crystal, symmetry, case, functional, remark, result, experimental value
CoPtNi3Al3, #99, "neutral Ni-on-Co antisite (NiCo), 32-atom supercell, referenced to the pure elements", BEEF-vdW, doubtful: it includes the strain energy of another functional's geometry, E_form -0.02 eV, -
sodium hexatitanate, #12, -, r2SCAN+rVV10, -, computed largest gap near EF 3.479 eV; computed energy gap between occupied and unoccupied states 3.479 eV, band gap = 3.5 eV (powder)
K2BaTa3O9, P-3m1, "neutral Ba interstitial, 30-atom cell", r²SCAN, -, maximum host-atom displacement 2.750 Å, -
D022 tantalum trialuminide, -, "Sb at the Ta position (SbTa), 1/9 substitution", OFR2, -, mean density of states in a window of roughly ±0.4 eV centred on EF 0.325 states/eV per atom, -